DFT results

compound & space group & case & method & result & experiment \\
\hline
uranium neptunium aluminum boride (UNpAlB6) & Pbam, #55 & - & r2SCAN meta-GGA & largest atomic moment 2.93 μB; magnetisation 0.00 T; size of the spin polarisation at Fermi level 0.0 % & - \\
KCo2S2 & I4/mmm & double counting: fixed, kelvin: 600 & PBEsol+DMFT at 600 K with no U on the anions and a fixed double counting, paramagnetic & paramagnet's gap by DMFT 0.0 eV; mass enhancement by DMFT 2.3; electronic heat capacity coefficient γ by DMFT, per formula unit 64.5 mJ/(mol K²); paramagnet's largest lasting local moment along one axis by DMFT 1.0 μB; largest instantaneous local moment along one axis by DMFT 1.69 μB & - \\
potassium chromium fluoride (K2Cr3F9) & Cm, #8 & - & r2SCAN+U & magnetisation 0.64 T; lead of parallel spins over the best other order 20.5 meV per magnetic atom & - \\
intermetallic TaCo2 & Fd-3m, #227 & no spin & r2SCAN meta-GGA & density 13.42 g/cm³; cohesive energy 5.85 eV/atom; states at Fermi level 1.74 per eV per atom & TaCo2 (α, MgZn2 type, P63/mmc): density = 12.73 g/cm³ (X-ray density, X-ray diffraction) \\
calcium iron chromium oxide (CaFeCrO4) & Imma, #74 & - & DFT (PBE) & magnetic moment 0.29 μB per atom & - \\
intermetallic Yb4Bi3 & I-43d, #220 & - & DFT (PBE) & magnetic moment 0.00 μB per atom & - \\
barium manganese nitride (Ba3MnN3) & P63/m, #176 & - & PBEsol+DMFT at 600 K, paramagnetic & mass enhancement by DMFT 2.4; electronic heat capacity coefficient γ by DMFT, per formula unit 27.5 mJ/(mol K²); instantaneous local moment by DMFT 2.06 μB; lasting local moment by DMFT 1.2 μB; paramagnet's gap by DMFT 0.0 eV & - \\
potassium platinum sulfide (K2Pt3S4) & Fddd, #70 & - & DFT (PBEsol) & magnetic moment 0.00 μB per atom & - \\
yttrium antimonide (Y3Sb) & Pm-3m, #221 & - & DFT (PBE) & formation energy -0.47 eV per atom & - \\
UHf2N2 & R-3m & no spin & r2SCAN meta-GGA & density 13.90 g/cm³; cohesive energy 6.92 eV/atom; states at Fermi level 1.201 per eV per atom & - \\
BaFe2AsTe2 & Cmcm & - & r2SCAN+rVV10 & theoretical band gap 0.36 eV & - \\
zirconium titanium germanide (ZrTiGe) & P4/nmm, #129 & - & r2SCAN meta-GGA & shear modulus 76 GPa; Young's modulus 191 GPa & - \\
K2B2S3O13 & P1, #1 & - & r2SCAN meta-GGA & formation energy -1.88 eV per atom & - \\
Cs2LiFe2S4 & C2 & - & r2SCAN meta-GGA & density 3.68 g/cm³; energy above competing phases -4 meV/atom; cohesive energy 3.83 eV/atom & - \\
Mn2FeCl6 & Pbcn & - & r2SCAN+U+rVV10 & theoretical least direct gap 2.85 eV & - \\
Au4TeI2 & C2/m, #12 & - & HSE06 hybrid DFT & theoretical band gap 1.30 eV & - \\